First-principles data

Q: What does DFT (r2SCAN) give for Sc₃Ni₂In [#123]?
A: The colour CIELAB (L*) is 70, the colour CIELAB (a*) is 0.00, the colour CIELAB (b*) is -1 and the colour CIELAB (C*) is 1.

Task: estimate the r2SCAN+U result for NiWO(PO₄)₂ [#62].
Answer: electrons per atom (filled shells, O 2p) 5.0 and band centre from the valence band top (filled shells, O 2p) -3.81 eV

Task: estimate the r2SCAN+U result for Mg₂Ti₄O₉ [#165].
Answer: net moment 0.13 μB per atom

Q: What does DFT (r2SCAN) give for HfNi6Sn [P4/mmm]?
A: The colour CIELAB (L*) is 83, the colour CIELAB (a*) is 1, the colour CIELAB (b*) is 13 and the colour CIELAB (C*) is 13.